Calculated properties

Si-C oxidation in SiF3-CH2SiH3 (SiC or SiCO cluster model) by peroxyethanoic acid, aqueous, with 3 extra water molecules treated explicitly, 1 mol L⁻¹ etchant, oxidation via a multistep mechanism
functional: PBE0-D3(BJ)/SMD//B3LYP-D4
remark: this method missed its lab check
complexation free energy at 25 °C (reactant complex minus separated reactants): 24.8 kJ/mol
Gibbs energy of the first transition state relative to the separated reactants (2 Si-O bonds form and H transfer, 25 °C): 82.9 kJ/mol
ΔG(separated reactants → intermediate adduct) at 25 °C: 46.8 kJ/mol
Gibbs energy of the second transition state relative to the separated reactants (C-O forms, Si-C breaks and O-O breaks, 25 °C): 113.7 kJ/mol
ΔG of the product complex vs. separated reactants (25 °C): -278.8 kJ/mol

Si–Si bond oxidation in SiH(SiH3)2-SiH3 (Si cluster model) by aqueous HO2⁻, with 6 extra water molecules treated explicitly, 1 mol L⁻¹ etchant, oxidation via a multistep mechanism
functional: r²SCAN-D4/SMD//B3LYP-D4
remark: this method missed its lab check
complexation free energy at 25 °C (reactant complex minus separated reactants): 34.3 kJ/mol
Gibbs free energy change at 25 °C from the separated reactants to transition state 1 (Si-O bond-forming step): 40.4 kJ/mol
ΔG (separated reactants → intermediate, bond uncleaved, T = 25 °C): 25.5 kJ/mol
ΔG_TS2 relative to the separated reactants, 2 Si-O bond formations with Si-Si and O-O scission, 25 °C: 22.0 kJ/mol
ΔG of the product complex vs. separated reactants (25 °C): -467.1 kJ/mol

aqueous oxidation of the Si-Si bond of SiH(OSiH3)(SiH3)-SiH3 (a cluster model of silicon's native oxide) by H2O2 with F⁻, +3 explicit H2O, [preassociated etchant] = 1 M, stepwise oxidation
functional: ωB97M-V/SMD//B3LYP-D4
remark: this method missed its lab check
complexation free energy at 25 °C (reactant complex minus separated reactants): 19.1 kJ/mol
G(TS1) − G(separated reactants) for Si–O bond formation with H transfer at 25 °C: 40.9 kJ/mol
ΔG(separated reactants → intermediate adduct) at 25 °C: 40.5 kJ/mol
free energy of the second transition state (Si–O bond forming, Si–Si and O–O bonds breaking, hydrogen transfer) with respect to the isolated reactants at 25 °C: 76.9 kJ/mol
ΔG of the product complex vs. separated reactants (25 °C): -516.0 kJ/mol

Si-O bond-breaking step in wet etching of a silylated oxide or low-k film by aqueous HF2⁻ (cluster model Si(OH)3-OSi(CH3)3), 3 extra explicit H2O, [etchant] = 1 M, associative pathway
functional: PBE0-D3(BJ)/SMD//B3LYP-D4
remark: this method missed its lab check
complexation free energy at 25 °C (reactant complex minus separated reactants): 5.9 kJ/mol
G(TS1) − G(separated reactants) for Si–F bond formation with H transfer at 25 °C: 90.8 kJ/mol
ΔG(separated reactants → intermediate adduct) at 25 °C: 49.3 kJ/mol
ΔG of the product complex vs. separated reactants (25 °C): 6.6 kJ/mol